Simulation summary

NaBaMn4As4 [Cmmm]
functional: r2SCAN
largest local moment: 3.84 Bohr magnetons
saturation magnetization: 0.00 T
Fermi-level spin polarization magnitude: 0.00 %
energy advantage of parallel spin alignment over the best alternative arrangement: -334 meV per magnetic atom

Ga2Cu3Pd3 [Pmmm]
functional: r2SCAN
calculated density: 10.06 g cm⁻³
energy relative to competing phases: 39 meV/atom
cohesive energy Ec: 4.08 eV/atom
density of states at the Fermi level: 0.24 per eV per atom

Zr8Fe8Ca12Si3CO48 [I-4]
functional: r2SCAN+U
theoretical lowest direct bandgap: 3.22 eV
theoretical Eg (with SOC): 3.20 eV

Li3Pb [Fm-3m], (111) surface
functional: r2SCAN
work function φ: 3.09 eV

Cu13Pt2 [P-1]
functional: r2SCAN
formation enthalpy: -0.07 eV/atom

ordered Cd0.25Zn0.75Se [Pmn21]
functional: r2SCAN+rVV10
calculated density: 5.44 g cm⁻³
energy relative to competing phases: 8 meV/atom
cohesive energy Ec: 2.94 eV/atom

Zn15SnO16 [Cm]
functional: B3LYP
total magnetic moment per atom: 0.00 μ_B/atom

Ca2CdAs2 [Cmc21], neutral Cd vacancy
functional: r2SCAN
change in total supercell magnetisation on introducing a vacancy: 0.00 Bohr magnetons